First-principles data

formula  symmetry  functional  volume [Å³/atom]
BaAuZn$_2$Si  #107  DFT (r2SCAN)  21.4
SrCaZnN$_2$  #107  DFT (r2SCAN)  17.6
Cu3Co2Pt4  C2/m  DFT-PBEsol  13.0
FeAu$_4$Zn$_3$  #123  DFT-PBEsol  15.1
PbAt$_2$  #36  BEEF-vdW  51.4
CuAl$_5$  #123  DFT (r2SCAN)  15.0
CoCuSn$_2$  #187  DFT (r2SCAN)  17.6
Cu2ZnGa2S5  Cm  DFT (LDA)  18.1
Ta$_4$CoNi  #67  EAM (force field)  15.6
Co$_2$AgAl$_3$  #123  mBEEF  12.7
ZnHfO$_3$  #148  DFT-PBEsol  11.4
Ir$_5$Rh$_4$  #139  MACE-MPA-0 (machine-learned potential)  14.2